Relaxed structures from a DFT study of interstitial Li at the C core of the basal 90° Shockley partial in SiC (P63mc)

They can include metastable forms and reference structures, such as a clean host or a free molecule. Learned potentials proposed many of the starting structures, and made any amorphous part.

The defect in the dipole's cell (C448LiSi448, net moment 1 μB), relaxed in r2SCAN:
897
Lattice="19.5304 -20.1947 -1.4829 17.7455 20.1947 1.5496 0 0 12.3107" pbc="T T T"
C 6.98 -2.996 -0.055
Si 5.294 -2.274 -0.072
C 19.097 -17.971 -0.03
Si 20.895 -17.347 -0.026
C 20.982 -15.452 -0.006
C 15.688 -15.423 -0.014
Si 17.461 -14.801 -0.007
Si 22.774 -14.828 0.002
C 17.499 -12.907 0.013
C 22.815 -12.922 0.024
Si 15.736 -12.274 0.013
Si 21.041 -12.287 0.022
Si 26.388 -12.314 0.046
C 10.429 -10.412 0.022
C 15.736 -10.395 0.031
C 21.053 -10.391 0.039
Si 13.963 -9.776 0.03
Si 19.273 -9.76 0.039
Si 24.619 -9.748 0.049
C 8.647 -7.946 0.006
C 13.942 -7.897 0.047
C 29.972 -7.825 0.05
Si 10.417 -7.344 0.031
C 31.809 -5.317 0.027
Si 6.923 -4.857 -0.022
Si 28.178 -4.575 0.035
C 33.73 -2.812 -0.006
C 28.168 -2.602 0
Si 31.963 -2.149 -0.022
C 26.399 -10.397 0.051
C 19.252 -7.864 0.057
C 24.616 -7.832 0.063
Si 15.698 -7.257 0.056
Si 21.023 -7.231 0.064
Si 26.399 -7.178 0.065
C 10.406 -5.492 0.05
C 15.648 -5.374 0.079
C 20.971 -5.34 0.084
C 26.384 -5.257 0.079
Si 12.135 -4.81 0.074
Si 17.395 -4.727 0.085
Si 22.74 -4.693 0.092
C 12.075 -2.924 0.115
C 17.284 -2.835 0.108
C 22.625 -2.8 0.122
Si 10.302 -2.395 0.138
Si 15.489 -2.218 0.114
Si 20.799 -2.187 0.114
Si 26.227 -2.075 0.13
C 15.275 -0.332 0.144
C 20.585 -0.303 0.133
Si 18.78 0.323 0.121
Si 13.451 0.277 0.189
Si 24.052 0.37 0.192
C 25.845 -0.22 0.298
C 9.876 -0.563 0.417
C 8.262 -0.565 1.149
C 29.618 -0.194 1.302
C 2.876 -0.321 1.445
Si 4.678 0.292 1.425
Si 31.407 0.387 1.425
Si 18.24 -17.332 1.511
C 23.653 -15.469 1.539
C 18.327 -15.441 1.53
Si 14.832 -14.775 1.528
Si 20.108 -14.812 1.536
C 14.857 -12.892 1.549
Si 13.091 -12.268 1.55
Si 7.766 -7.35 1.54
C 7.776 -5.497 1.527
C 4.41 -2.887 1.473
C 30.995 -2.759 1.53
Si 7.873 -2.402 1.459
Si 2.689 -2.219 1.469
Si 34.661 -2.186 1.528
Si 29.206 -2.05 1.499
C 34.869 -0.292 1.492
Si 36.671 0.332 1.507
C 4.92 2.183 1.45
C 31.584 2.276 1.498
Si 6.765 2.768 1.456
Si 33.358 2.883 1.513
Si 28.167 3.023 1.524
C 6.817 4.675 1.499
C 28.18 4.871 1.54
Si 29.949 5.454 1.538
C 12.207 9.778 1.548
Si 10.43 10.439 1.541
Si 15.777 10.408 1.549
C 15.797 12.309 1.53
C 21.096 12.282 1.536
Si 17.582 12.931 1.528
Si 22.868 12.885 1.538
Si 12.24 12.975 1.527
C 17.638 14.823 1.509
C 22.898 14.758 1.519
Si 19.428 15.449 1.506
Si 14.095 15.485 1.504
C 19.542 17.347 1.479
Si 17.799 17.994 1.476
C 20.151 -12.913 1.557
C 25.488 -12.946 1.578
Si 18.382 -12.282 1.556
Si 23.712 -12.295 1.569
C 13.088 -10.402 1.565
C 18.389 -10.394 1.574
C 23.726 -10.39 1.583
Si 11.313 -9.8 1.562
Si 16.614 -9.763 1.574
Si 21.942 -9.755 1.582
Si 27.291 -9.747 1.593
C 11.3 -7.938 1.571
C 16.59 -7.874 1.592
C 21.929 -7.852 1.599
C 27.296 -7.819 1.6
Si 13.053 -7.293 1.586
Si 18.353 -7.242 1.599
Si 23.707 -7.21 1.605
Si 29.079 -7.17 1.588
C 13.018 -5.419 1.61
C 18.298 -5.355 1.619
C 23.667 -5.311 1.625
C 29.091 -5.236 1.576
Si 9.539 -4.913 1.596
Si 14.752 -4.75 1.62
Si 20.057 -4.714 1.627
Si 30.922 -4.66 1.563
Si 25.446 -4.646 1.629
C 14.652 -2.857 1.648
C 19.94 -2.821 1.65
Si 18.133 -2.201 1.647
C 10.517 2.088 1.645
C 15.947 2.203 1.638
C 21.255 2.23 1.64
C 26.432 2.391 1.636
Si 12.315 2.77 1.637
Si 17.709 2.838 1.631
Si 22.992 2.878 1.641
C 12.241 4.673 1.595
C 17.62 4.727 1.605
C 22.925 4.762 1.608
Si 8.624 5.289 1.561
Si 14.026 5.333 1.596
Si 19.385 5.366 1.603
Si 24.667 5.434 1.594
C 8.636 7.219 1.552
C 13.994 7.24 1.574
C 19.342 7.259 1.581
C 24.645 7.303 1.576
C 29.955 7.323 1.558
Si 12.207 7.865 1.565
Si 17.562 7.88 1.575
Si 22.871 7.896 1.578
Si 28.181 7.925 1.561
C 17.551 9.771 1.555
C 22.857 9.768 1.562
Si 21.089 10.397 1.556
Si 26.398 10.385 1.565
C 9.55 -3.083 1.656
C 25.354 -2.746 1.666
Si 12.864 -2.259 1.664
Si 23.491 -2.157 1.665
C 12.575 -0.375 1.741
C 17.933 -0.315 1.661
C 23.225 -0.279 1.716
Si 16.122 0.31 1.671
Si 21.427 0.339 1.675
Si 10.693 0.182 1.864
Si 26.625 0.546 1.881
Si 7.474 0.202 2.778
Si 28.831 0.55 2.805
C 5.595 -0.363 2.902
C 19.096 -17.969 3.049
C 6.999 -2.984 3.009
Si 5.319 -2.26 2.991
C 32.23 -0.262 2.978
Si 2.04 0.321 2.984
Si 34.027 0.35 3.025
C 7.681 2.103 2.978
C 2.23 2.213 2.995
C 29.008 2.396 3.041
Si 4.045 2.829 2.994
Si 30.766 2.945 3.044
Si 5.927 5.332 3.041
C 14.971 14.84 3.046
Si 16.772 15.464 3.044
C 16.886 17.362 3.02
Si 20.894 -17.343 3.053
C 15.688 -15.423 3.064
C 20.981 -15.45 3.073
Si 17.461 -14.8 3.071
Si 22.773 -14.826 3.081
C 17.499 -12.907 3.091
C 22.814 -12.921 3.103
Si 15.736 -12.274 3.091
Si 21.041 -12.286 3.1
Si 26.389 -12.315 3.124
C 10.43 -10.412 3.099
C 15.736 -10.395 3.108
C 21.053 -10.391 3.117
C 26.399 -10.397 3.129
Si 13.963 -9.776 3.108
Si 19.273 -9.76 3.117
Si 24.619 -9.748 3.127
C 8.648 -7.951 3.084
C 13.941 -7.897 3.123
C 19.252 -7.864 3.134
C 24.616 -7.832 3.141
C 29.972 -7.825 3.128
Si 10.42 -7.353 3.112
Si 15.697 -7.257 3.133
Si 21.024 -7.231 3.141
Si 26.399 -7.178 3.142
C 10.411 -5.504 3.134
C 31.809 -5.317 3.105
Si 6.93 -4.856 3.052
Si 28.178 -4.575 3.113
C 33.729 -2.812 3.072
C 28.168 -2.602 3.078
Si 31.962 -2.149 3.055
C 34.201 2.24 3.05
Si 9.546 2.691 3.137
C 9.529 4.627 3.112
C 14.942 4.711 3.14
C 20.281 4.739 3.146
C 25.548 4.834 3.134
C 30.812 4.818 3.072
Si 11.324 5.298 3.126
Si 16.716 5.355 3.139
Si 22.035 5.383 3.142
Si 27.302 5.469 3.089
C 11.312 7.221 3.105
C 16.674 7.253 3.117
C 21.999 7.269 3.12
C 27.296 7.329 3.098
Si 9.532 7.867 3.091
Si 14.888 7.874 3.11
Si 20.223 7.884 3.117
Si 25.522 7.915 3.111
C 9.537 9.789 3.081
C 14.883 9.773 3.091
C 20.208 9.767 3.098
C 25.512 9.776 3.105
Si 13.106 10.417 3.084
Si 18.438 10.403 3.091
Si 23.738 10.387 3.099
C 13.125 12.329 3.068
C 18.454 12.298 3.071
C 23.738 12.259 3.082
Si 14.918 12.945 3.065
Si 20.23 12.916 3.071
C 20.279 14.803 3.051
Si 22.058 15.414 3.052
C 15.647 -5.373 3.154
C 20.971 -5.34 3.161
C 26.384 -5.257 3.156
Si 12.138 -4.815 3.154
Si 17.395 -4.727 3.161
Si 22.74 -4.693 3.169
C 12.083 -2.93 3.196
C 17.283 -2.834 3.183
C 22.626 -2.8 3.199
Si 10.316 -2.406 3.224
Si 15.486 -2.218 3.189
Si 20.8 -2.187 3.191
Si 26.227 -2.075 3.208
C 15.265 -0.332 3.213
C 20.588 -0.303 3.209
Si 18.785 0.324 3.196
C 13.255 2.172 3.183
C 18.615 2.216 3.173
C 23.87 2.261 3.187
Si 15.03 2.819 3.171
Si 20.364 2.853 3.173
Si 25.572 2.972 3.173
Si 13.433 0.278 3.253
Si 24.052 0.37 3.27
C 25.845 -0.22 3.376
C 9.894 -0.572 3.518
C 8.304 -0.56 4.197
C 29.617 -0.194 4.38
C 4.426 -2.878 4.54
Si 7.887 -2.394 4.529
Si 2.702 -2.216 4.54
C 2.916 -0.319 4.504
Si 4.748 0.289 4.466
Si 31.406 0.387 4.503
C 4.934 2.183 4.521
Si 6.777 2.764 4.528
C 17.982 19.891 4.535
Si 18.239 -17.331 4.589
C 23.656 -15.472 4.615
C 18.326 -15.44 4.608
Si 14.832 -14.775 4.606
Si 20.108 -14.811 4.614
C 14.857 -12.892 4.627
C 20.151 -12.912 4.635
Si 13.092 -12.269 4.627
Si 18.382 -12.282 4.634
Si 23.712 -12.296 4.647
C 13.089 -10.403 4.643
Si 11.314 -9.803 4.641
Si 7.767 -7.35 4.617
C 7.778 -5.495 4.602
Si 30.921 -4.66 4.641
C 30.995 -2.759 4.608
Si 34.66 -2.185 4.606
Si 29.206 -2.05 4.577
C 34.866 -0.291 4.571
Si 36.665 0.334 4.587
C 31.584 2.276 4.576
Si 33.357 2.883 4.591
Si 28.167 3.023 4.602
C 6.821 4.674 4.576
C 28.18 4.871 4.617
Si 8.628 5.289 4.633
Si 29.949 5.453 4.616
C 8.637 7.221 4.629
C 29.955 7.322 4.635
Si 12.207 7.866 4.642
Si 28.181 7.925 4.638
C 12.207 9.779 4.625
C 17.551 9.771 4.633
C 22.857 9.767 4.64
Si 10.43 10.44 4.619
Si 15.777 10.408 4.626
Si 21.089 10.396 4.634
Si 26.398 10.382 4.643
C 15.797 12.31 4.608
C 21.097 12.282 4.614
Si 17.581 12.931 4.606
Si 22.87 12.885 4.616
Si 12.24 12.975 4.605
C 17.637 14.823 4.587
C 22.903 14.76 4.596
Si 19.426 15.449 4.585
Si 14.094 15.485 4.582
C 19.537 17.345 4.561
Si 17.796 17.994 4.557
C 25.489 -12.949 4.656
C 18.389 -10.393 4.651
C 23.726 -10.391 4.661
Si 16.614 -9.763 4.651
Si 21.943 -9.755 4.66
Si 27.291 -9.747 4.671
C 11.303 -7.942 4.651
C 16.59 -7.874 4.669
C 21.929 -7.852 4.677
C 27.296 -7.819 4.678
Si 13.055 -7.295 4.665
Si 18.353 -7.243 4.676
Si 23.707 -7.21 4.683
Si 29.079 -7.17 4.666
C 13.021 -5.422 4.688
C 18.299 -5.355 4.696
C 23.667 -5.311 4.702
C 29.091 -5.236 4.653
Si 9.542 -4.916 4.676
Si 14.755 -4.751 4.698
Si 20.057 -4.714 4.704
Si 25.446 -4.646 4.706
C 9.558 -3.086 4.736
C 14.658 -2.858 4.725
C 19.942 -2.821 4.726
C 25.354 -2.746 4.744
Si 12.874 -2.259 4.743
Si 18.135 -2.201 4.722
Si 23.491 -2.157 4.743
C 17.939 -0.316 4.732
Si 16.131 0.31 4.737
C 10.52 2.087 4.708
C 15.953 2.204 4.711
C 21.254 2.23 4.718
C 26.432 2.391 4.714
Si 12.316 2.771 4.708
Si 17.712 2.839 4.707
Si 22.991 2.878 4.719
C 12.243 4.675 4.672
C 17.622 4.728 4.682
C 22.925 4.762 4.685
Si 14.028 5.334 4.673
Si 19.386 5.367 4.68
Si 24.667 5.433 4.672
C 13.995 7.242 4.652
C 19.343 7.259 4.658
C 24.645 7.303 4.654
Si 17.562 7.881 4.653
Si 22.871 7.896 4.656
C 12.593 -0.373 4.816
C 23.225 -0.279 4.795
Si 21.426 0.339 4.753
Si 10.713 0.185 4.951
Si 26.625 0.546 4.959
Si 7.499 0.199 5.85
Si 28.83 0.55 5.883
C 5.616 -0.362 5.972
Si 2.056 0.32 6.046
C 19.098 -17.97 6.125
Si 20.896 -17.346 6.126
C 20.982 -15.451 6.149
C 15.688 -15.423 6.142
Si 17.461 -14.8 6.149
Si 6.933 -4.853 6.127
C 7.008 -2.98 6.079
Si 5.328 -2.257 6.065
Si 31.961 -2.149 6.134
C 32.229 -0.262 6.056
Si 34.026 0.35 6.103
C 7.695 2.101 6.055
C 2.236 2.213 6.068
C 34.2 2.24 6.128
C 29.008 2.396 6.119
Si 4.054 2.825 6.066
Si 30.766 2.945 6.122
C 30.812 4.818 6.149
Si 5.931 5.327 6.117
C 13.125 12.329 6.146
C 18.455 12.299 6.149
Si 14.918 12.945 6.143
Si 20.232 12.917 6.148
C 14.97 14.84 6.124
C 20.283 14.805 6.128
Si 22.065 15.42 6.126
Si 16.772 15.464 6.122
C 16.883 17.361 6.099
Si 22.774 -14.828 6.157
C 17.499 -12.907 6.169
C 22.815 -12.923 6.18
Si 15.736 -12.274 6.169
Si 21.041 -12.287 6.178
Si 26.389 -12.313 6.2
C 10.43 -10.413 6.178
C 15.737 -10.395 6.186
C 21.053 -10.392 6.195
C 26.399 -10.397 6.206
Si 13.963 -9.776 6.186
Si 19.273 -9.76 6.194
Si 24.619 -9.748 6.204
C 8.649 -7.95 6.162
C 13.943 -7.899 6.202
C 19.252 -7.864 6.212
C 24.616 -7.832 6.219
C 29.972 -7.825 6.206
Si 10.421 -7.354 6.19
Si 15.698 -7.258 6.21
Si 21.023 -7.231 6.219
Si 26.399 -7.178 6.22
C 10.414 -5.506 6.212
C 15.649 -5.375 6.232
C 20.971 -5.34 6.239
C 26.384 -5.257 6.234
C 31.809 -5.317 6.183
Si 12.142 -4.817 6.231
Si 17.397 -4.728 6.238
Si 22.74 -4.693 6.247
Si 28.178 -4.575 6.19
C 33.728 -2.812 6.151
C 28.168 -2.602 6.156
Si 9.561 2.697 6.197
Si 15.038 2.823 6.244
C 9.534 4.631 6.186
C 14.947 4.715 6.217
C 20.281 4.738 6.224
C 25.548 4.834 6.212
Si 11.328 5.302 6.2
Si 16.719 5.356 6.216
Si 22.035 5.383 6.22
Si 27.302 5.469 6.167
C 11.314 7.224 6.183
C 16.676 7.254 6.194
C 21.999 7.268 6.198
C 27.297 7.329 6.176
Si 9.533 7.869 6.167
Si 14.89 7.876 6.187
Si 20.223 7.884 6.195
Si 25.522 7.915 6.189
C 9.538 9.79 6.158
C 14.883 9.774 6.168
C 20.208 9.767 6.176
C 25.512 9.774 6.183
Si 13.106 10.418 6.161
Si 18.439 10.404 6.169
Si 23.739 10.386 6.177
C 23.739 12.259 6.159
C 12.092 -2.933 6.271
C 17.289 -2.836 6.259
C 22.625 -2.8 6.277
Si 10.328 -2.403 6.299
Si 15.496 -2.219 6.263
Si 20.799 -2.187 6.269
Si 26.226 -2.075 6.286
C 15.295 -0.332 6.277
C 20.585 -0.304 6.287
Si 13.483 0.281 6.308
Si 18.781 0.323 6.273
Si 24.051 0.37 6.348
C 13.271 2.176 6.25
C 18.613 2.216 6.252
C 23.87 2.261 6.265
Si 20.363 2.852 6.252
Si 25.572 2.972 6.251
C 25.844 -0.22 6.454
C 9.923 -0.565 6.586
C 8.32 -0.567 7.281
C 29.617 -0.194 7.458
Si 4.737 0.288 7.527
C 4.425 -2.88 7.61
Si 7.897 -2.399 7.603
Si 2.703 -2.216 7.612
C 2.909 -0.319 7.571
C 34.87 -0.291 7.646
Si 31.406 0.387 7.581
C 4.94 2.18 7.596
Si 6.787 2.75 7.605
C 19.542 17.347 7.633
Si 17.8 17.995 7.631
C 17.991 19.891 7.604
Si 18.241 -17.332 7.665
C 23.657 -15.475 7.692
C 18.327 -15.441 7.685
Si 14.832 -14.775 7.684
Si 20.108 -14.812 7.691
C 14.857 -12.892 7.704
C 20.151 -12.913 7.712
C 25.489 -12.947 7.732
Si 13.092 -12.269 7.705
Si 18.383 -12.282 7.712
Si 23.712 -12.296 7.724
C 13.088 -10.403 7.721
C 18.389 -10.394 7.729
C 23.726 -10.391 7.739
Si 11.313 -9.802 7.72
Si 16.614 -9.764 7.729
Si 21.942 -9.755 7.738
Si 27.291 -9.747 7.748
C 11.302 -7.94 7.731
C 16.59 -7.874 7.747
Si 7.768 -7.347 7.694
Si 13.055 -7.295 7.743
Si 29.079 -7.17 7.744
C 7.781 -5.492 7.679
C 29.091 -5.236 7.731
Si 30.921 -4.66 7.718
C 30.994 -2.759 7.685
Si 34.662 -2.185 7.683
Si 29.206 -2.05 7.655
Si 36.672 0.333 7.66
C 31.584 2.276 7.654
Si 33.357 2.883 7.669
Si 28.167 3.023 7.68
C 6.827 4.666 7.656
C 12.253 4.684 7.747
C 28.18 4.871 7.695
Si 8.628 5.297 7.701
Si 14.034 5.339 7.749
Si 24.666 5.433 7.75
Si 29.949 5.453 7.694
C 8.637 7.224 7.705
C 13.998 7.245 7.729
C 19.343 7.259 7.736
C 24.645 7.303 7.732
C 29.955 7.323 7.713
Si 12.21 7.869 7.718
Si 17.562 7.881 7.731
Si 22.871 7.896 7.734
Si 28.181 7.925 7.717
C 12.208 9.781 7.703
C 17.551 9.772 7.711
C 22.857 9.767 7.718
Si 10.43 10.44 7.696
Si 15.777 10.408 7.704
Si 21.09 10.397 7.711
Si 26.398 10.383 7.721
C 15.798 12.31 7.685
C 21.098 12.283 7.691
Si 17.582 12.931 7.684
Si 22.871 12.887 7.693
Si 12.24 12.975 7.683
C 17.638 14.823 7.664
C 22.906 14.762 7.672
Si 14.094 15.485 7.66
Si 19.429 15.45 7.661
C 21.929 -7.852 7.755
C 27.296 -7.82 7.755
Si 18.353 -7.243 7.754
Si 23.707 -7.21 7.76
C 13.024 -5.424 7.765
C 18.299 -5.355 7.774
C 23.667 -5.311 7.78
Si 9.546 -4.912 7.752
Si 14.758 -4.752 7.775
Si 20.057 -4.714 7.782
Si 25.446 -4.646 7.784
C 9.566 -3.086 7.806
C 14.669 -2.861 7.801
C 19.941 -2.821 7.805
C 25.353 -2.746 7.821
Si 12.89 -2.26 7.814
Si 18.134 -2.202 7.802
Si 23.49 -2.157 7.821
C 12.672 -0.371 7.849
C 17.936 -0.316 7.814
Si 16.126 0.308 7.819
Si 21.425 0.338 7.831
C 10.557 2.103 7.756
C 15.948 2.203 7.792
C 21.254 2.23 7.796
C 26.431 2.391 7.791
Si 12.337 2.783 7.774
Si 17.71 2.838 7.787
Si 22.991 2.878 7.797
C 17.621 4.727 7.761
C 22.925 4.762 7.763
Si 19.385 5.366 7.759
C 23.224 -0.279 7.872
Si 10.837 0.197 7.966
Si 26.624 0.546 8.036
Si 7.478 0.136 8.938
C 5.573 -0.367 9.031
Si 28.83 0.55 8.961
Si 5.321 -2.258 9.136
C 32.231 -0.262 9.133
Si 2.056 0.318 9.12
C 7.712 2.092 9.142
C 2.235 2.211 9.143
Si 4.049 2.821 9.138
C 19.098 -17.971 9.202
Si 20.896 -17.348 9.204
C 20.982 -15.453 9.226
C 15.688 -15.423 9.219
Si 17.461 -14.801 9.226
Si 22.775 -14.829 9.234
C 17.499 -12.907 9.247
Si 15.736 -12.274 9.247
C 8.649 -7.946 9.24
Si 6.933 -4.846 9.202
C 7.005 -2.977 9.153
C 33.729 -2.812 9.227
C 28.168 -2.602 9.233
Si 31.962 -2.149 9.211
Si 34.028 0.35 9.179
C 34.202 2.24 9.205
C 29.008 2.396 9.197
Si 9.605 2.751 9.217
Si 30.766 2.945 9.2
C 30.812 4.819 9.227
Si 5.929 5.331 9.189
Si 27.302 5.469 9.245
Si 9.533 7.867 9.245
C 9.538 9.788 9.236
C 14.883 9.774 9.247
Si 13.106 10.418 9.24
Si 18.439 10.404 9.247
C 13.125 12.329 9.224
C 18.456 12.299 9.226
C 23.74 12.261 9.237
Si 14.918 12.945 9.221
Si 20.232 12.918 9.226
C 14.971 14.841 9.202
C 20.284 14.806 9.204
Si 22.065 15.42 9.201
Si 16.773 15.465 9.199
C 16.886 17.362 9.174
C 22.815 -12.923 9.257
Si 21.041 -12.287 9.255
Si 26.389 -12.316 9.278
C 10.429 -10.412 9.255
C 15.737 -10.395 9.264
C 21.053 -10.392 9.272
C 26.4 -10.398 9.284
Si 13.963 -9.776 9.264
Si 19.273 -9.76 9.272
Si 24.619 -9.749 9.282
C 13.942 -7.898 9.28
C 19.252 -7.864 9.29
C 24.616 -7.832 9.296
C 29.972 -7.825 9.283
Si 10.42 -7.346 9.27
Si 15.698 -7.258 9.289
Si 21.023 -7.231 9.296
Si 26.399 -7.178 9.298
C 10.413 -5.497 9.292
C 15.649 -5.375 9.311
C 20.971 -5.34 9.317
C 26.383 -5.257 9.312
C 31.809 -5.317 9.26
Si 12.144 -4.812 9.307
Si 17.396 -4.728 9.317
Si 22.74 -4.693 9.325
Si 28.178 -4.575 9.268
C 12.098 -2.937 9.344
C 17.287 -2.836 9.34
Si 15.493 -2.221 9.345
Si 20.798 -2.187 9.347
C 13.255 2.17 9.337
C 18.612 2.215 9.331
C 23.87 2.261 9.342
Si 15.03 2.818 9.327
Si 20.363 2.852 9.33
Si 25.572 2.972 9.328
C 9.542 4.65 9.256
C 14.943 4.712 9.296
C 20.28 4.738 9.302
C 25.548 4.834 9.29
Si 11.339 5.31 9.276
Si 16.717 5.354 9.295
Si 22.035 5.383 9.298
C 11.317 7.227 9.26
C 16.675 7.253 9.272
C 21.998 7.269 9.276
C 27.296 7.329 9.254
Si 14.889 7.875 9.266
Si 20.223 7.884 9.272
Si 25.522 7.916 9.267
C 20.208 9.768 9.253
C 25.512 9.776 9.261
Si 23.739 10.388 9.254
C 22.625 -2.8 9.355
Si 10.336 -2.358 9.353
Si 26.226 -2.075 9.363
C 15.281 -0.334 9.37
C 20.584 -0.304 9.366
Si 13.46 0.274 9.397
Si 18.78 0.323 9.354
Si 24.051 0.37 9.425
C 10.189 -0.529 9.495
C 25.844 -0.22 9.532
C 29.618 -0.194 10.535
C 7.877 -0.562 10.56
Si 4.725 0.277 10.615
Si 18.241 -17.333 10.743
C 4.423 -2.88 10.691
Si 7.838 -2.377 10.711
Si 2.699 -2.218 10.691
Si 29.206 -2.05 10.732
C 2.902 -0.321 10.654
C 34.87 -0.292 10.724
Si 36.672 0.332 10.737
Si 31.407 0.387 10.658
Li 8.721 1.173 10.657
C 4.927 2.174 10.674
C 31.584 2.276 10.731
Si 6.748 2.777 10.683
Si 33.358 2.883 10.746
C 6.82 4.676 10.729
C 17.639 14.823 10.741
C 22.906 14.765 10.748
Si 14.095 15.485 10.737
Si 19.429 15.45 10.738
C 19.544 17.347 10.708
Si 17.801 17.994 10.707
C 17.992 19.89 10.68
C 23.655 -15.474 10.769
C 18.327 -15.441 10.762
Si 14.832 -14.775 10.761
Si 20.109 -14.813 10.768
C 14.857 -12.892 10.782
C 20.151 -12.914 10.79
C 25.488 -12.946 10.81
Si 13.092 -12.268 10.783
Si 18.383 -12.282 10.789
Si 23.711 -12.296 10.801
C 13.088 -10.402 10.799
C 18.389 -10.394 10.807
C 23.726 -10.391 10.816
Si 11.313 -9.801 10.797
Si 16.614 -9.763 10.807
Si 21.942 -9.755 10.816
Si 27.291 -9.748 10.826
C 11.302 -7.939 10.807
C 16.59 -7.874 10.825
C 21.929 -7.852 10.832
C 27.296 -7.82 10.833
Si 7.768 -7.34 10.772
Si 13.054 -7.293 10.821
Si 18.353 -7.243 10.832
Si 23.707 -7.21 10.838
Si 29.079 -7.171 10.821
C 7.777 -5.483 10.758
C 13.021 -5.42 10.846
C 29.091 -5.236 10.809
Si 9.537 -4.883 10.822
Si 30.922 -4.66 10.796
C 30.995 -2.759 10.763
Si 34.662 -2.185 10.76
Si 28.167 3.023 10.757
C 12.242 4.672 10.827
C 17.62 4.727 10.839
C 22.925 4.762 10.841
C 28.18 4.871 10.773
Si 8.629 5.287 10.788
Si 14.028 5.333 10.829
Si 19.384 5.366 10.836
Si 24.666 5.433 10.827
Si 29.949 5.454 10.771
C 8.638 7.217 10.783
C 13.995 7.24 10.807
C 19.342 7.258 10.814
C 24.645 7.303 10.81
C 29.955 7.323 10.791
Si 12.208 7.868 10.799
Si 17.562 7.88 10.809
Si 22.871 7.896 10.811
Si 28.181 7.925 10.794
C 12.208 9.78 10.781
C 17.551 9.771 10.789
C 22.857 9.768 10.796
Si 10.43 10.439 10.775
Si 15.777 10.408 10.782
Si 21.09 10.398 10.789
Si 26.398 10.386 10.799
C 15.798 12.31 10.763
C 21.099 12.284 10.769
Si 17.582 12.931 10.761
Si 22.871 12.889 10.77
Si 12.24 12.975 10.76
C 18.298 -5.355 10.853
C 23.667 -5.311 10.858
Si 14.756 -4.752 10.854
Si 20.057 -4.714 10.86
Si 25.446 -4.646 10.862
C 9.541 -3.036 10.87
C 14.663 -2.861 10.883
C 19.94 -2.821 10.883
C 25.353 -2.746 10.899
Si 12.879 -2.268 10.895
Si 18.133 -2.202 10.881
Si 23.49 -2.157 10.898
C 17.933 -0.316 10.894
Si 16.121 0.308 10.904
Si 21.425 0.339 10.909
C 10.514 2.091 10.868
C 15.946 2.202 10.872
C 21.254 2.23 10.874
C 26.432 2.391 10.869
Si 12.317 2.768 10.866
Si 17.709 2.838 10.865
Si 22.991 2.878 10.875
C 12.635 -0.383 10.983
C 23.224 -0.279 10.95
Si 10.78 0.138 11.05
Si 26.625 0.546 11.113
Si 28.831 0.55 12.038
Si 7.267 0.15 12.128
C 5.47 -0.374 12.195
C 32.231 -0.262 12.211
Si 2.051 0.317 12.205
C 7.655 2.084 12.218
C 2.232 2.209 12.224
Si 4.045 2.822 12.224
Si 34.029 0.349 12.257
C 34.202 2.24 12.283
C 29.008 2.396 12.274
Si 30.766 2.945 12.277
C 9.528 4.628 12.347
C 30.812 4.819 12.305
Si 5.927 5.333 12.272
Si 27.302 5.469 12.323
C 11.312 7.22 12.338
C 27.296 7.329 12.331
Si 9.532 7.865 12.324
Si 14.888 7.874 12.344
Si 20.222 7.884 12.35
Si 25.522 7.916 12.344
C 9.537 9.787 12.314
C 14.883 9.773 12.324
C 20.208 9.767 12.331
C 25.512 9.776 12.338
Si 13.106 10.418 12.318
Si 18.439 10.404 12.324
Si 23.739 10.39 12.332
C 13.125 12.329 12.302
C 18.455 12.299 12.304
C 23.74 12.263 12.314
Si 14.918 12.945 12.298
Si 20.232 12.917 12.303
C 14.971 14.841 12.279
C 20.282 14.806 12.282
Si 22.064 15.419 12.28
Si 16.773 15.464 12.276
C 16.887 17.362 12.252
C 13.252 2.171 12.419
C 18.612 2.216 12.408
C 23.87 2.261 12.42
Si 9.565 2.708 12.4
Si 15.028 2.819 12.406
Si 20.363 2.852 12.407
Si 25.572 2.972 12.406
C 14.941 4.711 12.374
C 20.28 4.738 12.38
C 25.548 4.834 12.367
Si 11.327 5.299 12.359
Si 16.715 5.354 12.372
Si 22.035 5.383 12.376
C 16.674 7.252 12.35
C 21.998 7.269 12.353
C 17.989 19.89 13.761
